Simulation summary

formula	symmetry	case	theory	remark	result
gas-phase dissociation BMe(OH)2 → BMe(OH) + OH	-	-	CCSD(T)//ωB97X-D3(BJ)	not checked against measurements	bond dissociation energy (BDE) at 0 K 6.31 eV
the reactant complex of the gas-phase reaction CoCp(CO) + SiH3OH → CoH(OSiH3)Cp(CO)	-	triplet; second reactant: a molecular model of a lone silanol, in its smallest model; surface modeled: silica	ωB97X-D3(BJ)	-	ΔS with respect to the free reactants at 298 K and 1 bar -148.7 J/(mol K); q_Hirshfeld (first reactant fragment) -0.13 e; net spin population (α − β) on the first reactant moiety 1.95
Ta3N5	Cmcm	S on N's site, on the 8f site with 3 Ta neighbours at a mean 2.01 Å	DD-RSH-CAM + a hydrogenic model with r2SCAN's band mass	this method missed its lab check	charge-state transition level (+/0) referenced to the VBM 2.30 eV; charge-state transition level (+/0) under the CBM 0.00 eV
H loss from cyclo[CH(CH2CH3)CH2CH2CH2CH2]* to the surface, giving cyclo[C(CH2CH3)CH2CH2CH2CH2]* + H*, on Ru(10-15)	-	-	r2SCAN+rVV10//rev-vdW-DF2	the same calculation in rev-vdW-DF2 missed its lab check	activation energy (Ea) relative to the adsorbed reactant state 0.48 eV; energy of the activated complex relative to the reactant in the gas phase -0.90 eV
parallel bilayer of SnS2 on H-MoTe2 sliding from AbA BcA to AbA CaB stacking	-	stacking sequence read from the bottom up, capital letters denote anions, lattice-matched by strain	optB86b-vdW	not checked against measurements	in-plane lattice constant 3.587 Å
bare C54-TiSi2(001) substrate against an amorphous SiO2 substrate with 4.1 × 10¹⁴ OH/cm²	-	initial uptake of MoCl5 after the inhibitor pyridine (100 Pa; a full layer wherever it stays), at 10 Pa precursor	transition-state theory on rev-vdW-DF2//r2SCAN+rVV10 (no better than guessing on published processes)	this method missed its lab check on sticking probabilities; first steps on ideal surfaces, not a film's selectivity; one patch of a glass that a learned potential made; the slab has a lower form; this approach missed its lab check on selectivity; uptake on SiO2 may be too low; uptake on TiSi2(001) is rough	log10(rate on TiSi2(001) / rate on SiO2) at 250 °C 2.0
gaseous TiI4	-	name: titanium tetraiodide	r2SCAN-D4//ωB97X-D3(BJ)	not checked against measurements	AIE 9.05 eV; adiabatic electron affinity EA_ad 2.80 eV
gaseous Ru(OH)2⁻	-	anion of: dihydroxoruthenium	ωB97M-V//ωB97X-D3(BJ)	-	spin multiplicity of the ground state 4
bilayer of MoSSe (S-Mo-Se from the bottom) on MoSe2 in AbA AcA stacking	-	stacking sequence read from the bottom up, capital letters denote anions, lattice-matched by strain	DFT (LDA)	not checked against measurements	energy relative to AbA BaB stacking 74.03 meV per unit cell; vertical distance between the nearest atomic planes of adjacent layers 3.659 Å; Δφ (electrostatic potential in vacuum, above minus below) 639.2 mV
hexagonal TaN	#189	bound F–vacancy pair, with the vacancy on the N site,, F coordinated by 5 Ta	DFT-r2SCAN	-	lowest of the three local vibrational mode energies of F (host atoms fixed) 25 meV; energy quantum of the second-highest of the three localised fluorine vibrations with the host held fixed 28 meV; vibrational quantum hν of F in a rigid host (stiffest of three modes) 50 meV
vitreous Y2Si2O7	-	reaction Y-O + H2O → Y-OH + H-O of one molecule with one Y-O bond, for one 2.31 Å bond chosen as representative, with 7 O around the Y under attack and 1 Si plus 2 Y around the leaving O, at 87° and 127° to the bond	r2SCAN on r2SCAN+rVV10 geometries	barely checked against measurements; a learned potential made the glass; other bonds change too; probably about 0.2 eV too low, to judge by coupled cluster on molecules; the search is unsure in glasses with a metal; the highest of 2 saddles; the H passes by way of another atom; the attacked bond doesn't fully break	transition state energy ETS (referenced to the free gas and pristine glass) 0.79 eV
diamond cubic Si	Fd-3m	Ge on Si's site next to interstitial Fe, charge +1, spin 3/2, about Cs symmetry, nucleus: Ge with 4 Si at 2.39 to 2.43 Å and 1 Fe at 2.83 Å, part of the defect, 2.83 Å from the atom with the most spin	r2SCAN on HSE06 geometries	the isotropic part lacks core polarization	isotropic hyperfine coupling A_iso of the ⁷³Ge nucleus -2.53 MHz; ⁷³Ge anisotropic hf coupling A_aniso (A∥ = A_iso + 2A_aniso) 0.30 MHz
bare Cu(111)	-	ordered monolayer of the phosphonic acid C11H23O3P (R-PO(OH)2 → RPO3H* + ½ H2, R = undec-10-enyl), 5.21 molecules per nm², 2 per cell	rev-vdW-DF2	not checked against measurements	ΔE_rxn per molecule (vs uncoated surface + gas, negative if favourable) -2.10 eV; SAM formation energy per area vs the unfunctionalized surface and gas-phase precursor (favorable when negative) -10.9 eV/nm²; substrate work function before coating 5.07 eV
gaseous BH2(iPr)	-	name: isopropylborane	B2GP-PLYP-D3(BJ)//ωB97X-D3(BJ)	-	vertical ionization potential 10.73 eV; AIE 9.53 eV
clean W(110) vs. methylated amorphous SiO2 as a proxy for SiOCH, with Si-CH3 and OH densities of 2.8 and 1.4 nm⁻²	-	initial uptake of bis(ethylcyclopentadienyl)ruthenium with no inhibitor, at 10 Pa precursor	transition-state theory on r2SCAN+rVV10 (no better than guessing on published processes)	this method missed its lab check on sticking probabilities; first steps on ideal surfaces, not a film's selectivity; one patch of a glass that a learned potential made; the limits are for a further step that takes 1 s or no time; the slab may have a lower form; this approach missed its lab check on selectivity; uptake on SiOCH may be too high; uptake on W(110) may be too high	lower limit of the common logarithm of the W(110)-to-SiOCH uptake-rate ratio at 150 °C 18.8; upper limit of log10(R_W(110)/R_SiOCH) for uptake at 150 °C 22.8
aqueous conversion of [Mg(NH2OH)(OH)(H2O)4]⁺ (octahedral, singlet, ligand bound by 1 amine N, protonated at O on N) to [Mg(NH2OH)(OH)(H2O)3]⁺ (trigonal bipyramidal, singlet, ligand bound by 1 amine N, protonated at O on N)	-	balanced by liquid water; ligand, in any protonation state: hydroxylamine	r2SCAN-D4/SMD//B3LYP-D4 with no outer waters	not checked against measurements	Gibbs energy change under standard-state conditions at 25 °C 21.7 kJ mol⁻¹